With rev-vdW-DF2//r2SCAN+rVV10, we obtain for the reaction phenol → OPh* + H* (by O-H scission) on pristine Mo(110) (lateral cell area: 1.12 nm²) (remark: not checked against measurements) a ΔEr for forming the adsorbed products from the non-interacting reactants, with the surface annealed of -3.79 eV. With rev-vdW-DF2//r2SCAN+rVV10, we obtain for the reaction HfCl4 → HfCl3* + Cl* on non-crystalline RuO2 skin on Ru(0001) carrying 3.8 OH groups per nm² (native oxide of ruthenium, modelled) (lateral cell area: 1.57 nm²) (remark: not checked against measurements; a structure isn't fully relaxed; its electronic state is in doubt; one patch of a glass that a learned potential made) a ΔE, separated reactants → adsorbed products of -2.10 eV. Calculations on the reaction B-C + H2 → B-H + H-C of one molecule with one B-C bond in SiBCN glass (H atomic fraction 8%, model stoichiometry Si28B24N54C8H10) (lowest value found among bonds of this type) with rev-vdW-DF2 on r2SCAN+rVV10 geometries (remark: the same calculation in r2SCAN+rVV10 missed its lab check on reaction energies; the glass is a bond-switching model; this glass's gap and easiest reactions may be those of defects; the attacked bond doesn't fully break) yield a ΔE_rxn (vs. free molecule + empty glass, negative = favourable) of -1.32 eV. With r2SCAN+rVV10, we obtain for the reaction B-N + H2 → B-H + H-N of one molecule with one B-N bond in non-crystalline sp² BN (for one representative 1.45 Å B–N bond, attacked B coordinated by 3 N, leaving N by 3 B, at 116° and 130° to the breaking bond) (remark: this method missed its lab check on reaction energies; the glass is a bond-switching model; the attacked bond doesn't fully break) a ΔE_rxn (vs. free molecule + empty glass, negative = favourable) of 0.12 eV. With optB88-vdW//rev-vdW-DF2, we obtain for the reaction Ti(N(CH3)2)2(NH3)Cl2* → Ti(N(CH3)2)2(HCl)(NH2)Cl* on N/Ti-terminated TiN(100) (remark: this method puts whole depositions too far uphill) a reaction energy with each species adsorbed separately of 1.44 eV. With optB88-vdW//rev-vdW-DF2, we obtain for the elementary step cyclo[C(CHCH3)CCHCHCH]* → cyclo[C(CHCH2)CCHCHCH]* + H* on the Ru(10-15) surface (remark: not checked against measurements) a reaction energy with each species adsorbed separately of -0.54 eV. With optB88-vdW//rev-vdW-DF2, we obtain for the CoH(PF3)4 + H → Co(PF3)4 + H2 reaction with all species adsorbed on Al/Co-terminated CoAl(110) (remark: this method puts whole depositions too far uphill) a reaction energy with each species adsorbed separately of -0.28 eV. Calculations on the reaction Al(C2H5)2* → Al(C2H5)* + C2H5* on Al-terminated Al3Ta(110) with optB88-vdW//rev-vdW-DF2 (remark: this method puts whole depositions too far uphill) yield a reaction energy with each species adsorbed separately of 0.23 eV. Calculations on the reaction Al(acac)* → Al* + acac* on Al-terminated θ-CuAl2(001) precovered with 10.9 O per nm² (1.46 nm² cell, acac: acetylacetonate) with rev-vdW-DF2 (remark: this method puts whole depositions too far uphill; the surface itself rearranges; the layer rearranges into a lower form than its reference; the layer has a lower arrangement that the search missed; may include a further rebuilding of the surface) yield a reaction energy with each species adsorbed separately of -0.39 eV. Calculations on the reaction Rh(MeCp)* + O* → Rh(cyclo[C(CH2)CHCHCHCH])* + OH* on Rh(211) with r2SCAN+rVV10//rev-vdW-DF2 (remark: this method puts whole depositions too far uphill; the slab's lower magnetic state isn't used) yield a reaction energy with each species adsorbed separately of -0.59 eV. Calculations on the reaction cyclo[CH2CH2CH2CH2CH2CH2CH2CH]* → cyclo[CH2CH2CH2CH2CH2CH2CHCH]* + H* on Si-terminated IrSi(011) (axes b < a < c) with r2SCAN+rVV10//rev-vdW-DF2 (remark: not checked against measurements) yield a reaction energy with each species adsorbed separately of 0.13 eV. Calculations on dissociative splitting of P2(ads) to 2 P(ads) over Si-terminated Mo3Si (110) with optB88-vdW//rev-vdW-DF2 (remark: not checked against measurements; a bond is so stretched that an adsorbate may be little more than its pieces) yield a reaction energy with each species adsorbed separately of -0.22 eV. With r2SCAN on r2SCAN+rVV10 geometries, we obtain for the reaction Si-CH3 + H2 → Si-H + CH4 of one molecule with one Si-CH3 bond in hydrogenated amorphous silicon-carbon alloy (a-SiC:H) with 42 at.% H (model composition Si40C44H60) (attack at Si in 4-fold C coordination, breaking a typical 1.86 Å bond to C, which has 3 H and 1 Si nearest neighbors and bond angles of 107°, 113° and 114° with that bond) (remark: the same calculation in r2SCAN+rVV10 missed its lab check on reaction energies; the glass is a bond-switching model) an E_products − E_reactants (free molecule and empty glass as reactants, byproduct removed to the gas phase) of -0.42 eV. Calculations on the reaction SiCl4 → SiCl3* + Cl* on pristine Si(100) with tilted dimers in a p(2×2) arrangement (lateral cell area: 1.18 nm²) with optB88-vdW//r2SCAN+rVV10 (remark: not checked against measurements; the path was followed in a higher electronic state) yield a ΔE, separated reactants → adsorbed products of -2.31 eV. Calculations on the decomposition of surface-bound Al(CH3)Br2 to surface-bound AlBr2 and CH3 on aluminum-terminated Al3Ti(110) with r2SCAN+rVV10//rev-vdW-DF2 (remark: this method puts whole depositions too far uphill) yield a reaction energy with each species adsorbed separately of 0.36 eV. Calculations on *CH3C(CH3)NC → *CH3C(CH2)NC + *H on the Ni/Si-terminated NiSi(111) facet with RPBE//rev-vdW-DF2 (remark: not checked against measurements; the surface itself rearranges) yield a reaction energy with each species adsorbed separately of -0.04 eV. With rev-vdW-DF2, we obtain for the reaction MoO(NH2)Cl* → MoOCl* + NH2* on Mo/N-terminated β-Mo2N(001) (remark: this method puts whole depositions too far uphill) a reaction energy with each species adsorbed separately of 0.01 eV. With HSE06-D3(BJ)//r2SCAN+rVV10, we obtain for the reaction O-H* + Ru(tmm)(CO)3 → O-Ru(CO)3(tmm·H)* (Ru(tmm)(CO)3 = tricarbonyl(trimethylenemethane)ruthenium) on amorphous MoO3 with 4.1 OH per nm² (a model of molybdenum's native oxide) (1.46 nm² cell) (remark: not checked against measurements; one patch of a glass that a learned potential made) a ΔE, separated reactants → adsorbed products of -1.40 eV. With rev-vdW-DF2, we obtain for the surface reaction Rh(cyclo[CCHCHCHCH])(ads) → Rh(ads) + cyclo[CCHCHCHCH](ads) on RhAl(110) (Al/Rh termination) (remark: this method puts whole depositions too far uphill) a reaction energy with each species adsorbed separately of 0.59 eV. With rev-vdW-DF2, we obtain for the elementary step SiCl3I* → SiCl2I* + Cl* on Si-terminated MoSi2(10-11) (hexagonal phase) (remark: not checked against measurements; the surface itself rearranges) a reaction energy with each species adsorbed separately of -1.12 eV. Calculations on the reaction Cl* + H* → HCl(g) (recombinative desorption) at the two atoms of one dimer (Si-Cl and Si-H) on otherwise H-covered Si0.75Ge0.25(001)-2×1 (2.41 nm² cell) with rev-vdW-DF2//r2SCAN+rVV10 (remark: not checked against measurements; one random arrangement of the alloy) yield a reaction energy to the separated products of 2.77 eV, a reaction energy ΔE before by-product desorption, products adsorbed of 2.50 eV and an energy cost of desorbing the gaseous product from the surface of 0.26 eV. Calculations on the etch step Br2(g) → Br (on 1 Mg) + Br (on 1 O) (Br2 breaking its Br-Br bond) on clean MgO(100) (periodic slab with a lateral area of 1.41 nm²) with HSE06-D3(BJ)//r2SCAN+rVV10 (remark: not checked against measurements; the product is barely a minimum) yield a product energy relative to the separated reactants of -0.02 eV. Calculations on the reaction O-H* + Ta(NMe2)5 → O-Ta(NMe2)4* + HNMe2 (first ligand exchange) on hydroxyl-covered α-Al2O3(0001) surface bearing 15.3 bridging OH groups nm⁻² (1.37 nm² slab cell) with ωB97M-V//r2SCAN+rVV10 (remark: not checked against measurements; other bonds change too) yield a reaction energy from separated reactants to separated products of -0.28 eV. Calculations on SiH2OC(CF3)(CHC(CF3)(O))_ad → hfac_ad + SiH2_ad at the iridium (111) surface (hfac: hexafluoroacetylacetonate) with r2SCAN+rVV10//rev-vdW-DF2 (remark: not checked against measurements; a pose with a barely broken bond is lower) yield a reaction energy with each species adsorbed separately of 0.14 eV.